Simulation summary

## PbZn3SeTe3 (space group Pmm2)
DFT-r2SCAN results
ΔH_f: -0.49 eV per atom

## TiMoS2Te2 (space group P3m1)
SCAN+rVV10 results
ΔH_f: -0.80 eV per atom